DFT results

## TiW2NbO8, (010) slab, about 10 Å thick, orientation given in the ordered crystal's axes, with selenium in place of the outermost oxygen
hybrid DFT (HSE06) results
calculated band gap: 0.0 eV

## CaLa9Y2 [P4/mmm], neutral La vacancy (site 1 of 4), 24-atom cell, from the pure elements
DFT-PBEsol results
formation energy: 1.3 eV

## orthorhombic Ca5InSi2 [Fmmm, orthorhombic], neutral indium-site vacancy, 32-atom supercell
DFT (r2SCAN) results
density of states within about 0.4 eV of the Fermi level: 0.507 states/eV per atom

## TaGaOCl4, Br substituting for Cl in a sheet, 1 in 16
HLE17 results
ionization potential: 8.8 eV

## hexagonal Ni2Ge [P63/mmc, hexagonal], palladium substituting for nickel (11-fold site), 1 in every 24 substituted
DFT (LDA) results
density of states within about 0.4 eV of the Fermi level: 0.550 states/eV per atom

## Sc3As2Se [Immm]
DFT (r2SCAN) results
volume: 20 Å³/atom

## cubic TaPdCu4 [F-43m, cubic], silver substituting for palladium, 1 in every 4 substituted
DFT-PBEsol results
substitution energy: 1.1 eV

## orthorhombic Y2AgAl8 [Cmmm, orthorhombic], zinc substituting for aluminum (site 2 of 3), 1 in every 24 substituted
DFT-PBEsol results
substitution energy: 0.0 eV

## orthorhombic Pb3S2Se [Immm, orthorhombic], (100) face, t_film = 4.2 Å
DFT-PBEsol results
surface energy: 0.3 J/m2

## Zr2ZnSi [Amm2], neutral Zr vacancy (next to 4 Si and 3 Zn), 28-atom cell, from the pure elements
DFT (r2SCAN) results
formation energy: 4.4 eV

## orthorhombic La2GdAl3F18 [Immm, orthorhombic]
HISS results
magnetic moment: 0.3 μB/atom

## tetragonal MgZr2Al [I4/mmm, tetragonal]
DFT (r2SCAN) results
density of states within about 0.4 eV of the Fermi level: 0.816 states/eV per atom

## hexagonal Hf2S [P63/mmc, hexagonal], iridium substituting for hafnium, 1 in every 16 substituted
DFT (r2SCAN) results
substitution energy: 0.7 eV

## cubic TiSe2 [Fd-3m, cubic], (001) face, t_film = 7.5 Å
optB88-vdW results
work function: 5.6 eV

## rhombohedral K3AuSe2 [R-3c, rhombohedral], neutral potassium-site vacancy, 24-atom supercell
DFT (r2SCAN) results
mean outward shift of the defect site's first shell of neighbours: 0.160 Å
largest shift of a host atom: 0.244 Å

## KH3Cu2S2O10 [C2/m], neutral Cu vacancy, 36-atom cell
LDA+U results
net spin moment of the cell: 1 μB
largest spin moment on one atom: 0.663 μB

## Li2HgBr4 [P-42m], Ga substituting for Hg, 1 in 4
mBEEF results
calculated widest gap near the Fermi level: 2.469 eV
calculated gap between filled and empty levels: 0.000 eV

## monoclinic Li2PbGeS3Se [Cm, monoclinic], neutral germanium on the lead site, 32-atom supercell
DFT (LDA) results
calculated widest gap near the Fermi level: 1.695 eV
calculated gap between filled and empty levels: 1.695 eV

## SrIn2Bi, (100) slab, about 10 Å thick, orientation given in the ordered crystal's axes, with gallium in place of the outermost indium
TM results
work function: 3.4 eV

## Rb2TeSeS4 [P1]
DFT-PBEsol results
remark: doubtful
hole mass (harmonic mean over directions): 1.249 m_e

## cubic Li2PtH6 [Fm-3m, cubic], chromium substituting for platinum, 1 in every 8 substituted
DFT (r2SCAN) results
substitution energy: 5.0 eV

## Co2NiAl [R3m], Ru substituting for Co (next to 9 Co and 3 Ni), 25% Ru
DFT (r2SCAN) results
density of states within about 0.4 eV of the Fermi level: 0.822 states/eV per atom
spin polarisation near the Fermi level: -24.55 %
net spin moment of the cell: 5.964 μB
largest spin moment on one atom: 2.030 μB

## rhombohedral LiN3 [R-3m, rhombohedral]
PBEsol+D3(BJ) results
calculated smallest direct gap: 4.133 eV

## hexagonal FeCoSi [P-62m, hexagonal], (10-10) face, t_film = 10.1 Å
DFT (r2SCAN) results
remark: doubtful
work function: 4.5 eV

## monoclinic Ba2CaTaO6 [C2/m, monoclinic]
hybrid DFT (HSE06) results
calculated band gap: 0.0 eV

## MgPb2S2Se [P3m1]
DFT (r2SCAN) results
volume: 25 Å³/atom

## chalcopyrite AgAlS2 [I-42d, tetragonal], bismuth substituting for sulfur, 1 in every 16 substituted
hybrid DFT (HSE06) results
calculated gap between filled and empty levels: 0.918 eV
net spin moment of the cell: 1 μB
largest spin moment on one atom: 0.267 μB

## tetragonal Sc4FeGa3 [P4/mmm, tetragonal]
DFT (r2SCAN) results
density of states within about 0.2 eV of the Fermi level: 0.317 states/eV per atom

## tetragonal Sc2RuZn4 [P4/nmm, tetragonal]
hybrid DFT (HSE06) results
density of states within about 0.4 eV of the Fermi level: 0.157 states/eV per atom

## hexagonal BaCeN2 [P63/mmc, hexagonal], neutral interstitial copper, vs. pure elements, 32 atoms/cell
DFT-PBEsol results
formation energy: 2.5 eV

## orthorhombic In3AsSSe2 [Pmn21, orthorhombic], (100) face, t_film = 8.2 Å
hybrid DFT (HSE06) results
ionization potential: 6.2 eV

## hexagonal Zr5Sn3Si [P63/mcm, hexagonal], neutral tin-site vacancy, 36-atom supercell
hybrid DFT (HSE06) results
density of states within about 0.4 eV of the Fermi level: 0.514 states/eV per atom